Calculated properties

Crystal, Symmetry, Case, Theory, Remark, Valence band maximum below the vacuum level [eV], expt.
Pt3SeS5, -, "Al substituting for Pt (next to 6 S) in a sheet, 1 in 9", HISS, doubtful, 7.00, -
Bi2Se2Te, -, "S substituting for Se (3-fold site) in a sheet, 25% S", rMGGAC, doubtful, 5.80, -
SnS, Cmc21, "sheet, 5 layers", DFT-r2SCAN, -, 4.74, "SnS (Pnma): ionisation energy = 4.71 eV (single crystal, 300 K, XPS)"
Cd₂HgTe₃, -, "slab cut parallel to the (100) plane, ~14 Å thick ({11-20} of the parent hexagonal lattice)", DFT-HSE06, -, 5.58, -